Simulation summary

crystal & space group & system & functional & formation energy relative to the unstrained crystal at -1.5% hydrostatic volume strain, charge +1, Fermi energy at the valence band edge [meV] & formation energy relative to the unstrained crystal at +1.5% hydrostatic volume strain, charge +1, Fermi energy at the valence band edge [meV] & ΔE_form (-1% strain, uniaxial stress ∥ [110], q = +1, EF at VBM, most stable orientation) [meV] & ΔE_form (+1% strain, uniaxial stress ∥ [110], q = +1, EF at VBM, most stable orientation) [meV] \\
\hline
diamond cubic Si & Fd-3m, cubic & Au-F pair (Au_{Si}–F_{i}), ground-state structure at each charge state q & hybrid DFT (HSE06) & 141 & -140 & 36 & -88 \\